DFT results

PBEsol gives CaZrAl4 [R-3m] an electron-phonon-coupling-weighted log-average phonon energy of 22.6 meV and a λep⟨(ħω)²⟩ of 206 meV².